Calculated properties

[r2SCAN] tetragonal NbMnRu₂ [P4/mmm, tetragonal]: energy of formation = -0.32 eV per atom
[PBEsol+SOC] rhombohedral In₃AlAs₃Sb [R3m, rhombohedral] (remark: doubtful: it includes the strain energy of another functional's geometry): energy of formation = -0.16 eV per atom
[MS2] trigonal InSb₂ [P3̄m1, trigonal]: energy of formation = 0.02 eV per atom
[LDA] rhombohedral YSc₃GaN₅ [R3m, rhombohedral] (remark: doubtful: it includes the strain energy of another functional's geometry): energy of formation = -1.82 eV per atom
[HSE06] tetragonal LaTaAsO [P4/nmm, tetragonal]: energy of formation = -2.00 eV per atom
[LDA] tetragonal MgYZr₂C [P4/mmm, tetragonal]: energy of formation = -0.30 eV per atom
[r²SCAN+SOC] tetragonal PtPd₂In [P4/mmm, tetragonal]: energy of formation = -0.45 eV per atom
[MACE-MPA-0+D3(BJ) (machine-learned potential)] monoclinic V₄I₃Br₅ [Cm, monoclinic] (remark: not the ground state): energy of formation = -0.90 eV per atom
[optB88-vdW] monoclinic Mg₂V₂O₇ [C2/m, monoclinic] (remark: doubtful: it includes the strain energy of another functional's geometry): energy of formation = -2.89 eV per atom [measured: Mg2V2O7 (triclinic, P-1): formation enthalpy = -2835.9 kJ/mol (298 K)]
[LDA] CsPbInCl6 [P312]: energy of formation = -1.51 eV per atom
[LDA] tetragonal MgAu₅As [P4/mmm, tetragonal] (remark: doubtful: it includes the strain energy of another functional's geometry): energy of formation = -0.14 eV per atom
[PBEsol] BaSr3CaTe5 [Cm]: energy of formation = -1.72 eV per atom
[SCAN+rVV10] K2HfTaO6 [Fm-3m]: energy of formation = -2.93 eV per atom
[r2SCAN] orthorhombic ZnGa₃Ge₄ [Imm2, orthorhombic] (remark: doubtful: it includes the strain energy of another functional's geometry): energy of formation = 0.31 eV per atom
[PBEsol] tetragonal BaEu₄Mg [P4/mmm, tetragonal]: energy of formation = -0.02 eV per atom
[HSE06] trigonal LuInW₂O₈ [P3̄m1, trigonal]: energy of formation = -2.34 eV per atom
[PBEsol] ZrRuNiAl [F-43m]: energy of formation = -0.60 eV per atom
[r2SCAN] tetragonal WPtRh [P4/nmm, tetragonal]: energy of formation = -0.09 eV per atom
[vdW-DF-C09] cubic K₃SbTe₄ [I4̄3m, cubic]: energy of formation = -0.72 eV per atom
[HSE06] hexagonal KBC [P6₃/mmc, hexagonal]: energy of formation = 0.25 eV per atom
[r²SCAN+SOC] Mg2AgAl [P63/mmc] (remark: doubtful: it includes the strain energy of another functional's geometry): energy of formation = -0.08 eV per atom
[LAK] TaPt3 [Pm-3m]: energy of formation = -0.53 eV per atom
[HSE06] trigonal Ta₈Si₃C [P3̄m1, trigonal]: energy of formation = -0.09 eV per atom
[PBEsol] orthorhombic Rb₅LiO₆ [Imm2, orthorhombic]: energy of formation = -1.12 eV per atom
[mBEEF] orthorhombic Zr₂RuSi₂ [Immm, orthorhombic] (remark: doubtful: it includes the strain energy of another functional's geometry): energy of formation = -0.91 eV per atom
[PBEsol] tetragonal AgCuCdGeS₄ [I4̄, tetragonal]: energy of formation = -0.40 eV per atom
[LDA] monoclinic BaTiAs₂O₈ [C2/m, monoclinic] (remark: doubtful: it includes the strain energy of another functional's geometry): energy of formation = -2.32 eV per atom
[BEEF-vdW] cubic SrLaAgIn [F4̄3m, cubic]: energy of formation = -0.37 eV per atom
[r2SCAN] cubic HfRuNiAl [F4̄3m, cubic]: energy of formation = -0.69 eV per atom
[PBEsol] tetragonal Cs₂KOCl [P4/mmm, tetragonal]: energy of formation = -1.38 eV per atom
[PBEsol] rhombohedral KGeSb [R3m, rhombohedral]: energy of formation = -0.26 eV per atom
[r2SCAN] monoclinic K₂CaZnSTe₂ [Cm, monoclinic]: energy of formation = -1.31 eV per atom